At the PET-OMAD-S (machine-learned potential) level, SrPdPt3Ag [R3m] shows a formation energy of -0.4 eV atom⁻¹.

At the r2SCAN level, Ti<sub>3</sub>Te [Pm-3m] shows an a-axis length of 4.128 Å, a volumetric mass density of 6.403 g/cm³ and a mean nearest-neighbour (NN) spacing of 2.919 Å.

According to HSE06, Ti4PdInC2 [P-6m2] has a formation energy of -0.8 eV atom⁻¹.

At the MACE-MPA-0 (machine-learned potential) level, AlInAsSb [Pmm2] (+1.2% [010] uniaxial strain) shows a lowest zone-centre optic mode frequency (negative when imaginary) of 39.29 cm^-1.